First-principles data

We ran HSE06 on a substitutional aluminum impurity at the indium site (Al_In) in U2Ni2In in P4/mbm, No. 127 (1-in-6 replacement) (remark: doubtful: the average over energy may be far from the value at the Fermi level itself, and can even change the other way) and found that its spin polarisation near the Fermi level is -0.78 %. We ran HSE06 on Si substituting for As (site 1 of 5) in In7AlAs5Sb3 in Pm (1 in 10) and found that its substitution energy is 1.72 eV. When a substitutional gold impurity at the nickel site (Au_Ni) (site 1 of 4) in Ti4Ni4Ge3Si in Pm, No. 6 (1-in-8 replacement) is calculated with r²SCAN, the lattice constant a is 6.242 Å, the lattice constant b is 3.734 Å, the lattice constant c is 7.139 Å, the mean distance from the doped site to its 12 nearest neighbours is 2.740 Å and the change in volume per atom is 2.526 %. We ran r²SCAN on a substitutional cadmium impurity at the zinc site (Cd_Zn) in BeZnSi2P4 in I-4, No. 82 (1-in-5 replacement) and found that its theoretical widest gap near the Fermi level is 1.595 eV and its theoretical gap between filled and empty levels is 1.595 eV. When Nb2W4PtAl in Pm, No. 6 is calculated with r2SCAN+rVV10 (remark: doubtful: it includes the strain energy of another functional's geometry), the formation energy is -0.11 eV per atom. We ran rVV10 on a 2D form of Sn2PtS5Se in Cm, No. 8 (2L) and found that its theoretical band gap is 1.13 eV. When La substituting for Lu in M-type LuTaO4 in C2/c (1 in 4) is calculated with HSE06, the lattice constant a is 7.005 Å, the lattice constant b is 11.02 Å, the lattice constant c is 5.062 Å, the mean distance from the doped site to its 8 nearest neighbours is 2.450 Å and the change in volume per atom is 3.710 %. When a substitutional gallium impurity at the germanium site (Ga_Ge) in RbGeFBr2 in P21/m, No. 11 (1-in-6 replacement) is calculated with PBEsol, the substitution energy is 0.43 eV. When a substitutional phosphorus impurity at the selenium site (P_Se) (site 1 of 3) in TiSn4S7Se3 in P3m1, No. 156 (16.7% P doping) is calculated with r2SCAN+rVV10, the theoretical gap between filled and empty levels is 0.000 eV. We ran HSE06 on a neutral rhenium monovacancy (V_Re) in Rb2ReBr6 in Fm-3m, No. 225 (36-site supercell) (remark: not the ground state) and found that its net spin moment of the cell is 11 μB and its largest spin moment on one atom is 1.863 μB. Experiment gives Cu3Ge (ε1 (orthorhombic), Pmmn) a work function of 4.47 eV (film, epitaxial on c-plane sapphire, twinned, average over surface, KPFM). When the (100) surface plane of ε1-Cu3Ge (slab thickness = 4.2 Å) is calculated with r²SCAN, the work function is 4.77 eV. We ran HSE06 on the (10-10) surface plane of Ta2Mn3Si in P63/mmc, No. 194 (slab thickness = 8.3 Å) (remark: doubtful: it includes the strain energy of another functional's geometry) and found that its surface energy is 2.54 J/m². When Ta2Ru3Al in P4/mmm, No. 123 is calculated with optB88-vdW (remark: doubtful: it includes the strain energy of another functional's geometry), the formation energy is -0.52 eV per atom. When a neutral In vacancy (next to 3 In and 6 Ni) in RhNi5In3Sn3 in Pmm2 (24-atom cell) is calculated with r²SCAN, the density of states within about 0.4 eV of the Fermi level is 0.509 states/eV per atom. We ran PBEsol+DMFT on a neutral antimony-on-manganese antisite (Sb_Mn) (next to 2 Mn, 3 Sb and 3 Sn) in Mn4SnSb3 in P-6m2, No. 187 (32-site supercell) and found that its largest lasting moment of a d shell in the paramagnet is 2.985 μB and its largest instantaneous moment of a d shell is 3.235 μB. We ran PBEsol+SOC on Sc2HfGa in P4/mmm, No. 123 (remark: doubtful) and found that its mean Fermi velocity is 2.725 10⁵ m/s.